1. reaction Rh(EtCp)(cod)* → Rh(cod)* + (EtCp)* on Rh(211) precovered with 11.2 H per nm², 1.78 nm² cell, cod: 1,5-cyclooctadiene: r2SCAN+rVV10//rev-vdW-DF2 (remark: the same calculation in rev-vdW-DF2 missed its lab check on clean surfaces' barriers; the slab's lower magnetic state isn't used) transition-state energy relative to the gas-phase reactant -2.81 eV
2. surface reaction CH₃OH_ads → CH₂OH_ads + H_ads on Mo(321) with 9.0 × 10¹⁴ cm⁻² of preadsorbed CO, 1.11 nm² cell: r2SCAN+rVV10//rev-vdW-DF2 (remark: the same calculation in rev-vdW-DF2 missed its lab check on clean surfaces' barriers; the layer has a lower arrangement that the search missed; the search may have missed a lower arrangement of the layer; any barrier to entering the layer is left out) transition-state energy relative to the gas-phase reactant 0.06 eV
3. reaction Ru(cymene)(tmm)* → Ru(cyclo[C(CH(CH3)2)CHCHC(CH2)CHCH])(tmm)* + H* on Ru(0001) precovered with 3.8 NH per nm², 1.59 nm² cell, cymene: p-cymene, tmm: trimethylenemethane: optB88-vdW//rev-vdW-DF2 (remark: the same calculation in rev-vdW-DF2 missed its lab check on clean surfaces' barriers; any barrier to entering the layer is left out) transition-state energy relative to the gas-phase reactant -0.62 eV